Simulation summary

| Compound | Case | Functional | Remark | Result |
|---|---|---|---|---|
| V_O near the interface of HfO₂/SiO₂ on Si₀.₇₅Ge₀.₂₅(001) pseudomorphically strained to Si | 1.2 Å into the amorphous SiO2 from interface 1, the upper (001) face of Si0.75Ge0.25 against SiO2, total charge 0, reaction: Si-Si + HF → Si-F + H-Si | RPBE + transition-state theory with a kT/h prefactor | one path at one site in one model; may include a change elsewhere in the stack; not checked against measurements | log10 of the zero-point-corrected forward rate per second (at 125 °C) -0.5; log10 of the zero-point-corrected forward rate per second (at 400 °C) 5.2; log10 of the zero-point-corrected reverse rate per second (at 125 °C) -18.7; log10 of the zero-point-corrected reverse rate per second (at 400 °C) -5.5 |
| O vacancy close to the Ge(001)/HfO₂ interface | 0.4 Å into the amorphous HfO2 from interface 1, the upper (001) face of Ge against HfO2, total charge +2, reaction: H in the O vacancy + H on a nearby anion → the vacancy + H2 | HSE06 + transition-state theory with a kT/h prefactor | one path at one site in one model; not checked against measurements | log10 of the zero-point-corrected forward rate per second (at 125 °C) -6.1; log10 of the zero-point-corrected forward rate per second (at 400 °C) 1.9 |